Simulation summary

CH₃C(C)OH* on Ru(0001); r2SCAN+rVV10//rev-vdW-DF2 (remark: the same calculation in rev-vdW-DF2 missed its lab check); formation energy (against CH4(g), H2O(g) and H2(g)): 2.42 eV
CH₂CHCH₂* on Co(0001); rev-vdW-DF2 (remark: this method missed its lab check); formation energy (against CH4(g) and H2(g)): 1.89 eV
Pt(acac) adsorbed on Pt(111), acac: acetylacetonate; rev-vdW-DF2 (remark: this method missed its lab check); formation energy (against Pt(s), CH4(g), H2O(g) and H2(g)): 5.42 eV
surface-bound SiH₃ on silicon-terminated CoSi₂(111); RPBE//rev-vdW-DF2 (remark: the same calculation in rev-vdW-DF2 missed its lab check); formation energy (against SiH4(g) and H2(g)): -0.46 eV
F-doped amorphous In-Zn-O (one F_O, In:Zn = 1:3), n-type limit (EF at the CBM), ½F₂ and ½O₂ reservoirs, O site with pre-defect bonds Zn–O 1.95, 1.98, 2.01 Å and In–O 2.22 Å; HSE (remark: a learned potential made the glass; not checked against measurements; one site in one model); formation energy (charge +1): -0.43 eV
adsorbed cyclo-CH₂CH₂CH₂CH₂CH on the (111) surface of copper; optB88-vdW//rev-vdW-DF2 (remark: the same calculation in rev-vdW-DF2 missed its lab check); formation energy (against CH4(g) and H2(g)): 4.10 eV
CH₃NHC* on Ir(111); optB88-vdW//rev-vdW-DF2 (remark: the same calculation in rev-vdW-DF2 missed its lab check); formation energy (against CH4(g), NH3(g) and H2(g)): 1.20 eV
chlorine incorporated in place of oxygen in an amorphous oxide of In, Ga and Zn in the atomic ratio 1:2:1, at an O site originally bonded to Ga at 1.84 Å, Zn at 1.88 Å, Ga at 1.88 Å, Fermi level at the conduction band minimum, against ½Cl2 and ½O2; DD-PBE0 (remark: a learned potential made the glass; not checked against measurements; one site in one model; may include the glass's own relaxation; the ion has left its site, so it's more like an interstitial near a neutral vacancy; includes a lasting rearrangement of the glass); formation energy (charge -1): 3.66 eV
adsorbed H atom on B-precovered Mo(110), B precoverage 23.2 × 10¹⁴ cm⁻², surface cell area 1.12 nm²; rev-vdW-DF2 (remark: this method missed its lab check on clean surfaces); formation energy (against H2(g)): -0.68 eV; change in adsorption energy from the clean surface (positive if weaker): 0.02 eV
Rh(MeCp) adsorbed on Rh(111); optB88-vdW//rev-vdW-DF2 (remark: the same calculation in rev-vdW-DF2 missed its lab check); formation energy (against Rh(s), CH4(g) and H2(g)): 5.36 eV
an interstitial O2 molecule in amorphous In-Zn oxide (In:Zn = 1:5), mean over sites beside voids, Fermi level at the conduction band minimum, against O2 gas; DD-PBE0 (remark: a learned potential made the glass; not checked against measurements, and a related check on crystals missed; without dispersion); formation energy (charge -1): 0.27 eV; formation energy (charge -2): -0.40 eV
SiHN(CH₃)₂/HfSi(210) adsorption system (Si-terminated surface, crystal axes chosen so that b < c < a); rev-vdW-DF2 (remark: this method missed its lab check); formation energy (against CH4(g), NH3(g), SiH4(g) and H2(g)): 0.12 eV